Calculated properties

Compound	Space group	Case	Method	Result
Mn6FeInO2	Fm-3m	-	PBEsol+DMFT	largest persistent d-electron local moment in the paramagnet 3.682 μB; max. instantaneous d moment 3.815 μB
Zn3PrBi2	P-3m1, #164	(0001)-plane biaxial strain: +3.6%	SOGGA	magnetic moment 0.41 μB per atom